Simulation summary

r²SCAN+rVV10 gives Mo(C6H6)2 adsorbed on a full inhibitor layer of acetic acid (bound by AcOH → C2H3O2* + ½ H2; 5.6 per nm²), less one molecule per cell, on bare TiN(100) (1.78 nm² cell) a shortest adsorbate–surface C–Ti distance (C of the adsorbate, Ti of the surface) of 3.25 Å, a precursor Mo height relative to the top of the undisturbed layer (highest heavy atom) of 1.0 Å and a Q_Bader(adsorbate) of 0.11 e.